Simulation summary

At the transition-state theory on optB88-vdW//r2SCAN+rVV10 level, tetrakis(dimethylamido)hafnium adsorbed on a full inhibitor layer of (dimethylamino)trimethylsilane (bound by SiMe3(NMe2) → SiC5H14N* + ½ H2; 2.0 per nm²) on bare Co(0001) (1.47 nm² cell) (remark: not checked against measurements; with estimated vibrations) shows an Arrhenius E_des for intact molecular desorption at 250 °C of 0.99 eV, a log10 k_des (k_des in s⁻¹) for desorption of the intact molecule at 150 °C of 7.3, a log10 k_des (k_des in s⁻¹) for desorption of the intact molecule at 250 °C of 9.5 and a log10 k_des (k_des in s⁻¹) for desorption of the intact molecule at 350 °C of 11.1. At the transition-state theory on HSE06-D3(BJ)//r2SCAN+rVV10 level, tetrakis(tert-butoxo)hafnium adsorbed on a full inhibitor layer of ethanol (bound by EtOH + OH* → C2H5O* + H2O; 5.9 per nm²) on amorphous HfO2 surface with an OH density of 6.7 nm⁻² (1.19 nm² periodic slab model) (remark: not checked against measurements; crowded by its periodic images; one patch of a glass that a learned potential made; with estimated vibrations) shows an Arrhenius E_des for intact molecular desorption at 250 °C of 0.98 eV, a log10 k_des (k_des in s⁻¹) for desorption of the intact molecule at 150 °C of 9.1, a log10 k_des (k_des in s⁻¹) for desorption of the intact molecule at 250 °C of 11.4 and a log10 k_des (k_des in s⁻¹) for desorption of the intact molecule at 350 °C of 12.9. At the transition-state theory on rev-vdW-DF2//r2SCAN+rVV10 level, bis(ethylcyclopentadienyl)ruthenium adsorbed on a full inhibitor layer of methanethiol (bound by MeSH → CH3S* + ½ H2; 6.3 per nm²), less one molecule per cell, on pristine Ru(0001) (1.57 nm² periodic slab model) (remark: not checked against measurements; with estimated vibrations) shows an Arrhenius E_des for intact molecular desorption at 250 °C of 0.56 eV, a log10 k_des (k_des in s⁻¹) for desorption of the intact molecule at 150 °C of 11.6 and a log10 k_des (k_des in s⁻¹) for desorption of the intact molecule at 250 °C of 12.9. At the transition-state theory on HSE06-D3(BJ)//r2SCAN+rVV10 level, HfCl4 adsorbed on a full inhibitor layer of (dimethylamino)trimethylsilane (bound by SiMe3(NMe2) + H* → SiC3H9* + C2H7N; 2.8 per nm²) on amorphous SiO2 surface with an OH density of 4.1 nm⁻² (1.45 nm² periodic slab model) (remark: not checked against measurements; one patch of a glass that a learned potential made; the slab has a lower form; with estimated vibrations) shows an Arrhenius E_des for intact molecular desorption at 250 °C of 0.55 eV, a log10 k_des (k_des in s⁻¹) for desorption of the intact molecule at 150 °C of 9.8, a log10 k_des (k_des in s⁻¹) for desorption of the intact molecule at 250 °C of 11.1 and a log10 k_des (k_des in s⁻¹) for desorption of the intact molecule at 350 °C of 12.0.